Simulation summary

At the WC level, lead at the bismuth position (site 2 of 2) in a sheet of ScBi2SbTe6 (site fraction 1/4) (remark: doubtful: it includes the strain energy of another functional's geometry) shows a substitution energy of 0.2 eV. At the DFT (LDA) level, Si substituting for Ga in CuPt-ordered GaAlAs2 (R3m) (1 in 7) (remark: doubtful: it includes the strain energy of another functional's geometry) shows a substitution energy of 1.5 eV.